Simulation summary

Q: What does r²SCAN give for Ni2MgGe2 (space group Cmcm, No. 63)?
A: The density ρ is 6.23 g/cm³, the formation energy with respect to competing phases is 84 meV atom⁻¹, the cohesive energy per atom is 4.00 eV/atom and the density of states at the Fermi level is 0.35 per eV per atom.

Q: What does r²SCAN give for the (24-1) face of Sc4N (space group C2/c, No. 15)?
A: The surface formation energy is 1.19 J/m².

Q: What does HSE give for Zn2CdMg2S5 (space group Cmc21, No. 36)?
A: The calculated energy band gap is 3.46 eV.

Task: estimate the HSE result for CaBaS2 (space group P4/mmm, No. 123).
Answer: calculated energy band gap 3.20 eV